DFT results

## K2MnPt9Si5 [C2, no. 5]
DFT-r2SCAN results
density: 10.59 g cm⁻³
ΔE vs. competing phases: 55 meV/atom
cohesive energy (E_coh): 5.34 eV/atom
total density of states (TDOS) at EF: 0.24 per eV per atom

## EuZn7Ni8(CN)32 [I222, no. 23]
DFT-r2SCAN results
density: 2.32 g cm⁻³
ΔE vs. competing phases: 252 meV/atom
cohesive energy (E_coh): 5.44 eV/atom

## LuSc22MoSe24S24 [P1]
DFT-r2SCAN results
density: 4.15 g cm⁻³
ΔE vs. competing phases: 78 meV/atom
cohesive energy (E_coh): 4.85 eV/atom
total density of states (TDOS) at EF: 0.00 per eV per atom

## Ba2V2O7 [C2/c, no. 15]
LAK results
density: 4.48 g cm⁻³

## RbNi2AlO6 [R-3]
r2SCAN+U results
density: 3.97 g cm⁻³
ΔE vs. competing phases: -10 meV/atom

## Hf2MnIr [P4/mmm]
DFT-r2SCAN results
density: 15.20 g cm⁻³
ΔE vs. competing phases: 55 meV/atom
cohesive energy (E_coh): 6.35 eV/atom
total density of states (TDOS) at EF: 0.28 per eV per atom

## Ca7SnNb8F48 [Cm, no. 8]
DFT-r2SCAN results
density: 2.83 g cm⁻³
ΔE vs. competing phases: 53 meV/atom
cohesive energy (E_coh): 5.26 eV/atom

## Y10O9(O2)6 [P-1, no. 2]
r2SCAN+rVV10 results
density: 5.21 g cm⁻³
ΔE vs. competing phases: 26 meV/atom
cohesive energy (E_coh): 6.50 eV/atom